* tetragonal molybdenum(IV) oxide, (110)-plane biaxial strain: +0.75%: HSE net magnetic moment 0.67 μB per atom